[PBE0-D3(BJ)//ωB97X-D3(BJ)] splitting of a free SiF2(NiPr2) molecule into neutral SiF(NiPr2) and F fragments (remark: not checked against measurements): bond dissociation energy at 0 K = 4.51 eV
[r²SCAN-D4//ωB97X-D3(BJ)] Mo(CO)(NO)(g) dissociating to Mo(CO)(g) and NO(g) (remark: not checked against measurements; a ground state's spin is unsure): bond dissociation energy at 0 K = 3.25 eV
[r²SCAN-D4//ωB97X-D3(BJ)] splitting of a free TaCl4(OCH2CF3) molecule into neutral TaCl3(OCH2CF3) and Cl fragments (remark: not checked against measurements): bond dissociation energy at 0 K = 4.00 eV
[r²SCAN-D4//ωB97X-D3(BJ)] Sc(NH2)2(g) dissociating to Sc(NH2)(g) and NH2(g) (remark: not checked against measurements): bond dissociation energy at 0 K = 3.91 eV
[r²SCAN-D4//ωB97X-D3(BJ)] gas-phase dissociation thd → (CH3)3CCCHC(O)C(CH3)3 + O, parent molecule: the neutral radical of the 2,2,6,6-tetramethyl-3,5-heptanedionato ligand (remark: not checked against measurements): bond dissociation energy at 0 K = 5.38 eV
[CCSD(T)//ωB97X-D3(BJ)] gas-phase dissociation InH2(OEt) → InH(OEt) + H (remark: not checked against measurements): bond dissociation energy at 0 K = 2.96 eV
[r²SCAN-D4//ωB97X-D3(BJ)] gas-phase dissociation Zn(NEt2) → Zn + NEt2 (remark: not checked against measurements): bond dissociation energy at 0 K = 0.51 eV
[ωB97M-V//ωB97X-D3(BJ)] gas-phase dissociation HfCpF2 → HfCpF + F (remark: not checked against measurements; spin-contaminated): bond dissociation energy at 0 K = 6.69 eV
[B2GP-PLYP-D3(BJ)//ωB97X-D3(BJ)] gas-phase dissociation Ti(vinyl)4 → Ti(vinyl)3 + C2H3 (remark: not checked against measurements): bond dissociation energy at 0 K = 2.84 eV
[r²SCAN-D4//ωB97X-D3(BJ)] splitting of a free WCl3Br molecule into neutral WCl2Br and Cl fragments (remark: not checked against measurements): bond dissociation energy at 0 K = 4.04 eV
[ωB97M-V//ωB97X-D3(BJ)] gas-phase dissociation AlH3(OMe2) → AlH3 + Me2O (remark: not checked against measurements): bond dissociation energy at 0 K = 0.96 eV
[ωB97M-V//ωB97X-D3(BJ)] the gas-phase dissociation RhCp(NCMe) → RhCp + MeCN, NCMe: acetonitrile (remark: not checked against measurements): bond dissociation energy at 0 K = 0.98 eV
[r²SCAN-D4//ωB97X-D3(BJ)] the gas-phase dissociation MeCN → CMe + N, parent molecule: acetonitrile (remark: not checked against measurements): bond dissociation energy at 0 K = 9.02 eV
[B2GP-PLYP-D3(BJ)//ωB97X-D3(BJ)] Mo(CO)3(NH3)(g) dissociating to Mo(CO)3(g) and NH3(g) (remark: not checked against measurements): bond dissociation energy at 0 K = 1.37 eV
[ωB97M-V//ωB97X-D3(BJ)] the gas-phase dissociation GeMeF → GeMe + F (remark: not checked against measurements): bond dissociation energy at 0 K = 5.45 eV
[PBE0-D3(BJ)//ωB97X-D3(BJ)] gas-phase dissociation SiH3Ph → SiH2Ph + H (remark: not checked against measurements): bond dissociation energy at 0 K = 3.62 eV
[PBE0-D3(BJ)//ωB97X-D3(BJ)] dissociation of gaseous La(NH2) into La and NH2 (remark: not checked against measurements; an atom's spin-orbit lowering may be too small): bond dissociation energy at 0 K = 3.93 eV
[r²SCAN-D4//ωB97X-D3(BJ)] splitting of a free TaF2(OH) molecule into neutral TaF(OH) and F fragments (remark: not checked against measurements; a ground state's spin is unsure): bond dissociation energy at 0 K = 6.51 eV
[ωB97M-V//ωB97X-D3(BJ)] the gas-phase dissociation B2(OH)4 → B(OH)2 + B(OH)2, parent molecule: tetrahydroxydiboron (remark: not checked against measurements): bond dissociation energy at 0 K = 4.46 eV
[r²SCAN-D4//ωB97X-D3(BJ)] splitting of a free SiClBr2 molecule into neutral SiBr2 and Cl fragments (remark: not checked against measurements): bond dissociation energy at 0 K = 3.14 eV
[PBE0-D3(BJ)//ωB97X-D3(BJ)] splitting of a free SiF(SH) molecule into neutral Si(SH) and F fragments (remark: not checked against measurements): bond dissociation energy at 0 K = 5.91 eV
[r²SCAN-D4//ωB97X-D3(BJ)] splitting of a free CH2BrI molecule into neutral CH2I and Br fragments (remark: not checked against measurements): bond dissociation energy at 0 K = 2.60 eV
[PBE0-D3(BJ)//ωB97X-D3(BJ)] AgCl(N2)(g) dissociating to AgCl(g) and N2(g) (remark: not checked against measurements): bond dissociation energy at 0 K = 0.54 eV
[ωB97M-V//ωB97X-D3(BJ)] the gas-phase dissociation WCl(OH) → W(OH) + Cl (remark: not checked against measurements; a ground state's spin is unsure): bond dissociation energy at 0 K = 4.92 eV